Calculated properties

α-cristobalite SiO$_2$(101) slab with single (Q3) silanols at a coverage of 4.9 nm⁻², C atom (in C8H14HfNO; bonded to H, 2 C and Hf; one of 5 alike) of the adsorbed product of the step O-Hf(C5H5)(NMe2)2* + MeOH → O-Hf(C5H5)(NMe2)(OMe)* + HNMe2 (earlier: HfCp(NMe2)3 binds at O-H and loses NMe2 as HNMe2), surface coverage 0.61 nm⁻²
functional: r2SCAN ΔSCF on r2SCAN+rVV10 geometries
remark: not checked against measurements; the product may have lower forms
C 1s ΔBE relative to C bound to H, 2 C and Hf in gaseous CpHf[N(CH3)2]3: 0.34 eV
initial-state part of the C 1s shift (relative to C bonded to H, 2 C and Hf in gaseous HfCp(NMe2)3): 0.78 eV
final-state (screening) part of the C 1s shift (relative to C bonded to H, 2 C and Hf in gaseous HfCp(NMe2)3): -0.44 eV